| Compound | System | Theory | Remark | Result |
|---|---|---|---|---|
| SiO2(101) (α-cristobalite, 4.9 single silanols/nm²) | band of the antisymmetric Si-O stretch of O bonded to two Si (one mode per cell) at the reacting site before the step O-SiMe3* + ZnEt2 → O-ZnEt* + SiMe3Et (earlier: SiMe3(NMe2) binds at O-H and loses NMe2 as HNMe2), cell covering 1.6 square nanometres | r²SCAN+rVV10 | not checked against measurements | absolute IR intensity A per cell (E-field perpendicular to the surface) 320 km/mol |
| (2×1)-reconstructed Si(100) surface with each dimer atom capped by a single H | band of the bend of CH bonded to two C and Ru (the 5th highest in wavenumber of 5 such; one mode per cell) at the reacting site after the step Si-H* + Ru(EtCp)(dmpd) → Si-Ru(EtCp)* + Hdmpd (dmpd = 2,4-dimethylpentadienyl), cell covering 1.2 square nanometres | rev-vdW-DF2 | not checked against measurements; the product may have lower forms | absolute IR intensity A per cell (E-field perpendicular to the surface) 6.9 km/mol |
| bare Ru(0001) | band of the antisymmetric W-F stretch of F bonded to W (one mode per cell) at the reacting site after the step WF5* → WF4* + F* (earlier: WF6 dissociates at its bond to F), 1.0 nm² cell | DFT-PBEsol | not checked against measurements; the product may have lower forms | absolute IR intensity A per cell (E-field perpendicular to the surface) 0.8 km/mol |
| bare Mo(110) | band of the symmetric Mo-F stretch of F bonded to three Mo (3 modes per cell) at the reacting site after the step WF4* → WF3* + F* (earlier: WF6 dissociates at its bond to F, then the fragment gives F to the face), 1.1 nm² cell | r²SCAN+rVV10 | not checked against measurements; the product may have lower forms | absolute IR intensity A per cell (E-field perpendicular to the surface) 8.2 km/mol |
| (0001)-oriented β-Si3N4 with 6.0 NH2 and 6.0 NH surface species per nm² | band of the rock of NH2 bonded to Si (the higher in wavenumber of 2 such; 3 modes per cell) at the reacting site after the step N-H* + HfI4 → N-HfI3* + HI, cell covering 1.5 square nanometres | DFT-PBEsol | not checked against measurements; the product may have lower forms; rough, from few k-points | in-plane infrared intensity Ix + Iy per cell 340 km/mol |
| hydroxylated monoclinic HfO2(-111), with 2.3 terminal OH and 2.3 bridging OH per nm² | band of the C-C stretch of CH3 bonded to C (2 modes per cell) at the reacting site after the step O-H* + AlEt3 → O-AlEt2* + C2H6, 1.3 nm² cell | DFT-PBEsol | not checked against measurements; the product may have lower forms | absolute IR intensity A per cell (E-field perpendicular to the surface) 1.1 km/mol |
| amorphous InGaZnO4 with a surface OH density of 6.9 nm⁻² | band of the Ga-O stretch of O bonded to Al, Ga and In (mixed with the symmetric In-O stretch of O bonded to Al, Ga and In; one mode per cell) at the reacting site after the step O-H* + O-AlMe2* → (O)2AlMe* + CH4 (earlier: AlMe3 monomer binds at O-H and loses Me as CH4), cell covering 1.2 square nanometres | DFT-PBEsol | not checked against measurements; one small patch, and a learned potential made the glass; another conformer than in r2SCAN+rVV10; the product may have lower forms | absolute IR intensity A per cell (E-field perpendicular to the surface) 4.2 km/mol |
| OH-terminated 4H-SiC(0001) (one OH per surface Si atom) | band of the Si-O stretch of OH bonded to Mo and Si (2 modes per cell) at the reacting site after the step O-H* + MoO2Cl2 → O-MoO2Cl* + HCl, cell covering 1.0 square nanometres | DFT-PBEsol | not checked against measurements; an idealized termination; the product may have lower forms; rough, from few k-points | in-plane infrared intensity Ix + Iy per cell 130 km/mol |